Ba₂ZnAs₂ (space group C2/c), point defect Au_Zn, 1 in every 6 substituted
functional: HSE06
remark: doubtful
cell spin magnetic moment: 0.500 Bohr magnetons
maximum local spin moment: 0.034 Bohr magnetons

Sc6CN2 (space group C2/m), (100) surface, 6.9 Å film
functional: r²SCAN
mean nearest-neighbour distance: 2.198 angstrom
geometric slab thickness excluding atomic radii: 4.638 angstrom
minimum interatomic distance: 2.161 angstrom

Hf₃N (space group P6₃22)
functional: r²SCAN
volume: 17 A^3/atom

(100)-oriented ZnIn₂SnSb₄ surface (space group I-42m), film thickness 6.4 Å
functional: LDA
remark: doubtful: it includes the strain energy of another functional's geometry
surface energy: 0.8 J/m2